As2CdSn in #40
functional: r2SCAN
atomic volume: 28.5 Å3/atom

CdLi2Si in #216
functional: r2SCAN
remark: doubtful
calculated min. direct gap: 1.177 eV

La2O7Zr2 in #12
functional: HSE06
calculated electronic band gap: 5.69 eV

Fe2Co7Ni3 in Cm
functional: BEEF-vdW
total magnetic moment per atom: 1.52 μB per atom

B2Co in #59
functional: r2SCAN
crystal density: 5.785 g/cc
mean nearest-neighbour (NN) spacing: 1.857 angstrom
unit-cell parameter a: 2.874 angstrom
lattice parameter b: 4.348 angstrom
c: 3.702 angstrom
average distance from the Co site to its 8 nearest neighbors: 2.058 angstrom

C9H9ClN2O2 in P-1
functional: rVV10
calculated electronic band gap: 2.31 eV

Al3Ni2Pt in #156, (10-10) in-plane biaxial strain of +1%
functional: r2SCAN
electronic DOS in a window of about ±0.2 eV centered on the Fermi energy: 0.467 states/eV per atom
strain energy per atom: 2.041 meV/atom
⟨σ∥⟩ (tension positive): 2.552 GPa

TiNb3CrN5 in Imm2
functional: SevenNet-l3i5 (machine-learned potential)
lowest Γ-point phonon frequency excluding acoustic modes (imaginary reported as negative): -92.60 cm-1

Al2In4N3P3 in #156
functional: PET-OMat-S (machine-learned potential)
atomic volume: 19.0 Å3/atom

alpha-CdP2, (100) in-plane biaxial strain of +1%
functional: optB88-vdW
hole effective mass mh* harmonically averaged over directions: 0.555 m₀

C10H8N2S in #2, P = 4.5 GPa
functional: HISS
electron effective mass m*: 2.16 m₀

MoNiTa6W4 in #44
functional: r2SCAN
electronic DOS in a window of about ±0.4 eV centered on the Fermi energy: 0.692 states/eV per atom